monoclinic Nd$_2$O$_6$S (space group C2/c, no. 15) / r²SCAN+rVV10 / ΔE$_f$: -2.97 eV/atom
hexagonal B$_3$BeHf$_2$ (space group P6/mmm, no. 191) / the Boltzmann equation for a metal (r²SCAN, scaled by Ziman's formula, with PBEsol's spin-orbit correction) / phonon contribution to the resistivity at 77 K from Ziman's formula with the r2SCAN functional and any spin-orbit coupling (SOC) correction: 0.89 μΩ-cm
tetragonal Bi$_7$Cl$_{32}$Li$_7$PbZn (space group P-4, no. 81) / r²SCAN+rVV10 / calculated band gap E$_g$: 3.79 eV
orthorhombic ordered Ga$_{0.2}$Al$_{0.8}$P (space group Cmc2$_1$, no. 36) / HSE06 / net magnetization: 0.00 Bohr magnetons per atom
orthorhombic KSe$_2$ (space group Cmc2$_1$, no. 36) / r²SCAN+rVV10 / net magnetization: 0.00 Bohr magnetons per atom
monoclinic Li$_2$S$_3$Ti (space group C2/m, no. 12) / rev-vdW-DF2 / volume per atom: 16.2 Å³/atom
orthorhombic B$_4$CrY (space group Pbam, no. 55) / r²SCAN+rVV10 / net magnetization: 0.00 Bohr magnetons per atom
rhombohedral NaNb$_2$RbSe$_4$ (space group R3m, no. 160) / TASK / TASK-calculated energy separation between the lowest direct gap and the fundamental gap: 0.25 eV
rhombohedral ScTe$_2$Tl (space group R-3m, no. 166), temperature: 300 / r²SCAN / lattice contribution to the c-axis thermal conductivity at 300 K from Boltzmann transport theory at the r2SCAN level: 0.90 W/(m·K)
La2OTe4 (space group Amm2) / r²SCAN / E$_p$,mid/E$_p$,max of the three principal plasma energies: 0.99 / solar absorptance of a flat surface: 42 % / T$_{vis}$ (daylight, 10 nm thick film): 77 % / −ε$_1$/ε$_2$ at 633 nm: 0.95 / reflectance at 633 nm: 64 % / reflectance contrast between polarisations at 633 nm: 57 points
monoclinic cadmium orthovanadate (space group P2$_1$/c, no. 14) / r²SCAN / net magnetization: 0.00 Bohr magnetons per atom
Ti4N3 (space group R-3m) / isotropic Eliashberg theory in r²SCAN / isotropic Eliashberg T$_c$: 2.7 K
Bi2Ti2O7 (space group P31) / r²SCANh / volume per atom: 12.9 Å³/atom
hexagonal Mo$_{12}$S$_{26}$Se$_{24}$W$_{13}$ (space group P-6, no. 174), gap: HSE06, wavelength: 589, thickness: 500 / r²SCAN / calculated Kane energy parameter of the lowest vertical band-to-band transition: 0.00 eV
monoclinic AlBaO$_6$TiY (space group Cm, no. 8) / r²SCAN / ΔE$_f$: -3.46 eV/atom
tetragonal ordered Mg$_{0.25}$Zn$_{0.75}$Se (space group I-42m, no. 121), carriers: holes / a model fitted to full electron-phonon transport (PBEsol, on bands fitted to HSE06's, with spin-orbit coupling) / optimised power factor S²σ for hole doping (directional mean, model calibrated on full matrix elements): 8.6 μW/(cm K²)
HfMoTe2Se2 (space group P-3m1) / rev-vdW-DF2 / net magnetization: 0.00 Bohr magnetons per atom
TlI-type stannous sulfide / HSE06+D3 / calculated minimum direct band gap: 0.96 eV / D$_{calc}$: 5.54 g cm⁻³ / signed distance to the hull of all other phases (positive above): 17 meV/atom; vs lab value: SnS (orthorhombic, Pnma): smallest direct gap 1.3 eV (approximate), density 5.22 g/cm³ (298 K)
monoclinic As$_6$Be$_2$Zn$_7$ (space group P2$_1$, no. 4) / r²SCAN / D$_{calc}$: 5.66 g cm⁻³ / signed distance to the hull of all other phases (positive above): 25 meV/atom / atomization energy per atom: 2.53 eV/atom
cubic Au$_{12}$Ba (space group Fm-3c, no. 226) / r²SCAN / net magnetization: 0.00 Bohr magnetons per atom
monoclinic As$_4$Cd$_2$MgZn (space group P2$_1$, no. 4), temperature: 600, bands: hse06, carriers: electrons, doping: 19 / r²SCAN's bands fitted to HSE06's (with spin-orbit coupling) / electronic band gap used (HSE06 hybrid functional, spin-orbit effects included): 0.80 eV
tetragonal As$_8$Be$_2$Ga$_3$InSn$_2$ (space group P-4, no. 81) / r²SCAN / volume per atom: 23.2 Å³/atom
hexagonal Al$_4$C$_4$Mg$_3$S (space group P6$_3$/mmc, no. 194) / HSE06 / calculated minimum direct band gap: 3.56 eV
rhombohedral InOSc (space group R-3m, no. 166) / r²SCAN / D$_{calc}$: 5.52 g cm⁻³ / signed distance to the hull of all other phases (positive above): 102 meV/atom / atomization energy per atom: 5.31 eV/atom / electronic density of states at the Fermi level N(E$_F$): 0.44 per eV per atom